Computed values

crystal  system  method  remark  free energy of the H-transfer transition state TS4 relative to the isolated reactants at 25 °C [kJ mol⁻¹]
breaking of the Ge-O bond of GeF3-OSi(OH)3 by water in aqueous solution (a model cluster for germanium silicate)  neat H₂O, associative path, 3 added explicit H₂O  ωB97M-V/C-PCM//B3LYP-D4  this method missed its lab check; in ωB97M-V/SMD it lies below a neighboring minimum, so is no barrier from that side  -15.9